Computed values

Crystal & Space group & Case & measured & Theory & Result \\
\hline
21R-SiC & - & +3% uniaxial strain along [0001] & unstrained SiC (21R, R3m): band gap 2.86 eV (exciton energy gap, at 4.2 or 6 K) & GGA-PBEsol & calculated band gap 1.61 eV \\
AlTa$_6$GeC$_4$ & P$\bar{6}$m2 & - & - & PET-OMAD-S (machine-learned potential) & lowest optical phonon at the zone centre (negative if imaginary) 49.91 cm⁻¹ \\